Computed values

crystal	symmetry	case	functional	remark	result
PdIn<sub>2</sub>F<sub>5</sub>	No. 123	-1% isotropic strain within the (001) plane	r²SCAN	-	n at 193 nm 1.019; extinction coefficient k at 193 nm 1.286
Cs<sub>3</sub>InF<sub>6</sub>	No. 139	-	GGA-PBEsol	doubtful: two programs disagree under PBEsol	n at 193 nm 1.848
La5As4Bi	I4/mmm	-3% uniaxial strain along [110]	v2-sregTM	doubtful	n at 193 nm 1.349
CaRhO	No. 131	in the CaRhN lattice	GGA-PBEsol	-	n at 193 nm 1.751; extinction coefficient k at 193 nm 1.084
Au2CeSn2	#139	-	GGA-PBEsol	doubtful	n at 193 nm 1.043
Au<sub>3</sub>InSb<sub>2</sub>	No. 63	uniaxially strained by +2% along [100]	GGA-PBEsol	doubtful: two programs disagree under PBEsol	n at 193 nm 0.963
CdPbSeTe	No. 129	2 GPa	MS-B86bl	-	n at 193 nm 1.263; extinction coefficient k at 193 nm 1.750
Na<sub>2</sub>LiAg<sub>3</sub>C<sub>6</sub>	No. 155	-	r²SCAN	-	n at 193 nm 1.425; extinction coefficient k at 193 nm 0.760